First-principles data

Within GGA-PBE, Cr3NiO6 [R3] (on the lattice of Ti3NiO6) (remark: doubtful) is found to have a magnetic moment of 1.00 Bohr magnetons per atom.

CuZr [No. 221] (ε_biax = -3% in the (111) plane) was studied in LDA (VWN), where its magnetic moment equals 0.00 Bohr magnetons per atom.

Within rVV10, Mn₂SSe [No. 99] ((001) biaxial strain, ε∥ = +1.5%, ε⊥ = 0) is found to have a magnetic moment of 0.00 Bohr magnetons per atom.

La₂FeMnO₆ [No. 225] was studied in AM05, where its magnetic moment equals 0.57 Bohr magnetons per atom.

Within DFT-LDA, VCl [No. 225] (remark: not the ground state) is found to have a magnetic moment of 1.40 Bohr magnetons per atom.

RbPdNiF₅ [No. 74] was studied in PBE+U, where its magnetic moment equals 0.00 Bohr magnetons per atom.

Cs₆FeCoO₅ [No. 8] was studied in r2SCAN meta-GGA, where its magnetic moment equals 0.08 Bohr magnetons per atom.

LaMnNi4Sn [P63/mmc] was studied in GGA-PBE, where its magnetic moment equals 0.53 Bohr magnetons per atom.